When a C atom (bonded to 2 N, and to Si of the surface) of intact adsorbed 1,3-dimethylimidazol-2-ylidene on amorphous SiO2 with a surface Si-CH3 density of 4.1 nm⁻² (surface concentration Γ = 0.69 nm⁻²) is calculated with r2SCAN ΔSCF on r2SCAN+rVV10 geometries (remark: not checked against measurements; one small patch, and a learned potential made the glass), the core-level C 1s binding-energy shift (relative to C bonded to 2 N in gaseous IMe) is 1.37 eV, the initial-state part of the C 1s shift (relative to C bonded to 2 N in gaseous IMe) is 2.40 eV and the final-state (screening) part of the C 1s shift (relative to C bonded to 2 N in gaseous IMe) is -1.03 eV.
When a C atom (in C4H9O; bonded to 2 H and 2 C; one of 2 alike) of reacted butanal (turned into C4H9O (with H from the slab, on Si)) on (2×1)-reconstructed Si(100) surface with each dimer atom capped by one H (surface concentration Γ = 0.85 nm⁻²) is calculated with PBEsol ΔSCF on r2SCAN+rVV10 geometries (remark: not checked against measurements; other products may be lower), the core-level C 1s binding-energy shift (relative to C bonded to 2 H and 2 C in gaseous butanal, 1.52 and 1.52 Å from its heavy neighbours) is -1.70 eV.